C4H16Cl6N2Pt (Immm) (under uniaxial strain of -0.8% in the [100] direction) was studied in r²SCAN+D3(BJ) (remark: doubtful), where its orientationally averaged effective hole mass (harmonic average) equals 4.720 mₑ.
BaBiCuTe3 (Cmcm) was studied in WC (remark: doubtful: it includes the strain energy of another functional's geometry), where its formation energy from the elements equals -0.67 eV per atom.